DFT results

Task: estimate the PBE+D3 result for a neutral Bi-on-Sb antisite defect (site 3 of 3) in BiSb3Te6 (Cm) (vs. pure elements, 30 atoms/cell) (remark: doubtful: it includes the strain energy of another functional's geometry).
Answer: E_f -0.23 eV